Computed values

r2SCAN predicts that the (010) Na2HgCd2Te4 surface (space group C2/c, monoclinic) has a surface energy per unit area of 0.25 J m-2.